rhombohedral CoNiTi2O6 in R3 | DFT (r2SCAN) (remark: not the ground state) | formation enthalpy: -2.5 eV per atom
trigonal ScInAl2N4 in P3m1 | SCAN | calculated largest eigenvalue gap in the neighborhood of the Fermi level: 2.079 eV | calculated HOMO-LUMO gap: 2.079 eV